## trigonal Al5Ga5C6P2 in P3m1
DFT (PBEsol) results
formation enthalpy: 0.2 eV per atom

## orthorhombic Al2LiNaS4 in C2221
MACE-MPA-0 (machine-learned potential) results
formation enthalpy: -1.2 eV per atom

## monoclinic Al6P4SbAs in Cm
DFT (PBEsol) results
formation enthalpy: -0.4 eV per atom

## trigonal Ga3Te2S in P-3m1
DFT (PBEsol) results
formation enthalpy: -0.3 eV per atom

## K2TaNbO6 in Fm-3m
DFT (PBE) results
formation enthalpy: -2.6 eV per atom

## tetragonal In2PAs in P-4m2
r2SCAN+D3(BJ) results
formation enthalpy: -0.4 eV per atom

## rhombohedral Hf2Zr3Pb5O15 in R3m
DFT-LDA results
remark: doubtful: it includes the strain energy of another functional's geometry
formation enthalpy: -2.8 eV per atom

## tetragonal Ru2CaSrO6 in I-42m
DFT (PBEsol) results
formation enthalpy: -1.9 eV per atom

## trigonal GaCoNa2O4 in P-3m1
DFT (PBE) results
formation enthalpy: -1.6 eV per atom

## AgCuNiSn in R3m
DFT (PBEsol) results
formation enthalpy: 0.0 eV per atom

## tetragonal Sn2Si3Ge5 in I-4m2
MACE-MPA-0 (machine-learned potential) results
formation enthalpy: 0.1 eV per atom

## orthorhombic TiZrSi2 in Pmmm
PET-OMat-S (machine-learned potential) results
formation enthalpy: -0.5 eV per atom

## trigonal Mo2RuSi6 in P-3m1
DFT-LDA results
remark: doubtful: it includes the strain energy of another functional's geometry
formation enthalpy: -0.2 eV per atom

## monoclinic MnSc3BC3 in Cm
DFT-LDA results
remark: doubtful: it includes the strain energy of another functional's geometry
formation enthalpy: -0.5 eV per atom

## HfWO5 in I4mm
DFT (PBEsol) results
formation enthalpy: -2.6 eV per atom

## orthorhombic Cd2BaS3 in Cmmm
optB88-vdW results
formation enthalpy: -1.0 eV per atom